DFT results

tetragonal Al<sub>2</sub>GeSe (#122), carriers: holes; HSE06 with spin-orbit coupling where it matters, at 300 K; hole density-of-states effective mass (HSE06) 2.15 mₑ
orthorhombic PbBa (#63); the Boltzmann equation for a metal (r2SCAN, scaled by Ziman's formula, with PBEsol's spin-orbit correction); r2SCAN Ziman electron-phonon resistivity at 77 K, SOC-corrected where applicable 14.80 micro-ohm cm